Ca2La2Ir in P4/mmm
functional: DFT (r2SCAN)
near-Fermi-level density of states (DOS, window half-width ≈ 0.2 eV): 0.772 states/eV per atom
free-carrier plasma energy averaged over all directions: 2.766 eV
intraband plasma energy for polarisation parallel to the basal plane: 2.869 eV
bare c-axis plasma frequency ωp,c: 2.549 eV
⟨ρλ⟩ (orientational average): 25.98 10⁻¹⁶ Ω m²
in-plane ρλ product: 24.90 10⁻¹⁶ Ω m²

SnHfS3Te in P3m1, on the lattice of TiSnS3Te
functional: SCAN+rVV10
near-Fermi-level density of states (DOS, window half-width ≈ 0.2 eV): 0.372 states/eV per atom

Zr2NiSb in Amm2
functional: DFT (r2SCAN)
near-Fermi-level density of states (DOS, window half-width ≈ 0.2 eV): 0.937 states/eV per atom
average electron speed at the Fermi level: 2.284 10⁵ m/s

ordered ZnZr0.5Ti0.5 in P4mm
functional: OFR2
near-Fermi-level density of states (DOS, window half-width ≈ 0.2 eV): 0.785 states/eV per atom
average electron speed at the Fermi level: 2.952 10⁵ m/s

Ga2Pd4ZrSc in P-6m2
functional: DFT-LDA
near-Fermi-level density of states (DOS, window half-width ≈ 0.2 eV): 0.642 states/eV per atom

LaY3Ag2 in P4/mmm
functional: AM05
near-Fermi-level density of states (DOS, window half-width ≈ 0.2 eV): 1.171 states/eV per atom

MoSnS3Te in P3m1, at 4 GPa
functional: DFT-LDA
remark: doubtful
near-Fermi-level density of states (DOS, window half-width ≈ 0.2 eV): 0.357 states/eV per atom

Zn3Fe2 in P-3m1
functional: WC
near-Fermi-level density of states (DOS, window half-width ≈ 0.2 eV): 0.741 states/eV per atom
spin polarization near the Fermi level: -41.60 %
largest atomic spin magnetic moment: 2.085 μB

IrBaBr6 in R-3m
functional: DFT-LDA
near-Fermi-level density of states (DOS, window half-width ≈ 0.2 eV): 0.717 states/eV per atom
Hill-averaged shear modulus GH: 19.02 GPa
Young's modulus (Voigt–Reuss–Hill average): 50.38 GPa
C11: 62.10 GPa
C12: 33.96 GPa
C13: 38.43 GPa

Ag2IrY3 in P-3m1
functional: LAK
near-Fermi-level density of states (DOS, window half-width ≈ 0.2 eV): 0.681 states/eV per atom

CoPtO2 in R-3m, -1.2% biaxial strain in the (0001) plane
functional: SCAN
remark: doubtful: the average over energy may be far from the value at the Fermi level itself, and can even change the other way
near-Fermi-level density of states (DOS, window half-width ≈ 0.2 eV): 0.144 states/eV per atom

ZnAl in Cm, on the lattice of AlCu
functional: HSE12s+SOC
near-Fermi-level density of states (DOS, window half-width ≈ 0.2 eV): 0.305 states/eV per atom

PdLa2Mg2 in I4/mmm, +3% biaxial strain in the (001) plane
functional: vdW-DF-C09
remark: doubtful
near-Fermi-level density of states (DOS, window half-width ≈ 0.2 eV): 0.898 states/eV per atom

Ag2CuAl3 in Cmmm, on the lattice of Ru2CuAl3
functional: HSE12s
near-Fermi-level density of states (DOS, window half-width ≈ 0.2 eV): 0.233 states/eV per atom

Sn4Rh4CaSr in Cmmm, +3% uniaxial strain along [001], other dimensions held
functional: DFT (r2SCAN)
near-Fermi-level density of states (DOS, window half-width ≈ 0.2 eV): 0.441 states/eV per atom
E(ε) − E(0): 9.154 meV per atom
uniaxial stress (+ tensile, − compressive): 3.881 GPa

InNb in P21/m
functional: hybrid DFT (HSE06)
near-Fermi-level density of states (DOS, window half-width ≈ 0.2 eV): 0.297 states/eV per atom
average electron speed at the Fermi level: 4.835 10⁵ m/s

Pt8Mn in I4/mmm
functional: DFT (PBEsol)
near-Fermi-level density of states (DOS, window half-width ≈ 0.2 eV): 1.208 states/eV per atom
spin polarization near the Fermi level: 27.91 %
Hill-averaged shear modulus GH: 86.67 GPa
Young's modulus (Voigt–Reuss–Hill average): 234.8 GPa
C11: 398.6 GPa
C12: 182.7 GPa

AgNi5 in P4/mmm
functional: PBEsol+SOC
near-Fermi-level density of states (DOS, window half-width ≈ 0.2 eV): 1.547 states/eV per atom
largest atomic spin magnetic moment: 0.645 μB
magnitude of the largest atomic orbital magnetic moment: 0.056 μB

Ag2InSnSb2 in R3m, -2.25% uniaxial strain along [0001]
functional: DFT (r2SCAN)
near-Fermi-level density of states (DOS, window half-width ≈ 0.2 eV): 0.352 states/eV per atom
E(ε) − E(0): 1.393 meV per atom
uniaxial stress (+ tensile, − compressive): -0.760 GPa

Ni2Ge in P63/mmc, -1% biaxial strain in the (11-20) plane
functional: vdW-DF3-opt1
near-Fermi-level density of states (DOS, window half-width ≈ 0.2 eV): 0.597 states/eV per atom

CuSrSi3 in I4mm
functional: DFT (PBEsol)
near-Fermi-level density of states (DOS, window half-width ≈ 0.2 eV): 0.205 states/eV per atom
free-carrier plasma energy averaged over all directions: 5.302 eV
intraband plasma energy for polarisation parallel to the basal plane: 6.242 eV
bare c-axis plasma frequency ωp,c: 2.531 eV
⟨ρλ⟩ (orientational average): 18.23 10⁻¹⁶ Ω m²
in-plane ρλ product: 13.71 10⁻¹⁶ Ω m²

MoZrC2 in P63/mmc
functional: DFT (PBEsol)
near-Fermi-level density of states (DOS, window half-width ≈ 0.2 eV): 0.037 states/eV per atom

NbTaSi3As in Cm, on the lattice of TaNbAsP3
functional: DFT (PBEsol)
near-Fermi-level density of states (DOS, window half-width ≈ 0.2 eV): 0.736 states/eV per atom

Zr3S4Te2 in P-3m1, at 1.5 GPa
functional: vdW-DF-cx
near-Fermi-level density of states (DOS, window half-width ≈ 0.2 eV): 0.256 states/eV per atom

VWGeSi3 in Cm
functional: DFT (r2SCAN)
near-Fermi-level density of states (DOS, window half-width ≈ 0.2 eV): 0.314 states/eV per atom
free-carrier plasma energy averaged over all directions: 3.763 eV
⟨ρλ⟩ (orientational average): 17.17 10⁻¹⁶ Ω m²

Au2Si in Cmcm
functional: optB88-vdW
near-Fermi-level density of states (DOS, window half-width ≈ 0.2 eV): 0.207 states/eV per atom

W2C in Pnnm
functional: r2SCAN+D3(BJ)+SOC
near-Fermi-level density of states (DOS, window half-width ≈ 0.2 eV): 0.469 states/eV per atom

2H-TaS2, +3% uniaxial strain along [1-100]
functional: DFT (r2SCAN)
near-Fermi-level density of states (DOS, window half-width ≈ 0.2 eV): 0.784 states/eV per atom

Ni2W in Immm, +1% biaxial strain in the (001) plane
functional: DFT (PBEsol)
near-Fermi-level density of states (DOS, window half-width ≈ 0.2 eV): 0.609 states/eV per atom
average electron speed at the Fermi level: 4.172 10⁵ m/s
E(ε) − E(0): 3.917 meV per atom
mean biaxial stress (tension positive): 5.108 GPa

ordered Mo0.375W0.625 in I-4m2
functional: DFT (PBEsol)
near-Fermi-level density of states (DOS, window half-width ≈ 0.2 eV): 0.524 states/eV per atom
Hill-averaged shear modulus GH: 147.6 GPa
Young's modulus (Voigt–Reuss–Hill average): 381.8 GPa
C11: 498.9 GPa
C12: 227.2 GPa
C13: 195.8 GPa

CuNiSb2 in P-3m1
functional: TPSS
near-Fermi-level density of states (DOS, window half-width ≈ 0.2 eV): 0.378 states/eV per atom
average electron speed at the Fermi level: 7.449 10⁵ m/s

Au2Pd2Mo in P-3m1
functional: LDA (VWN)
near-Fermi-level density of states (DOS, window half-width ≈ 0.2 eV): 0.810 states/eV per atom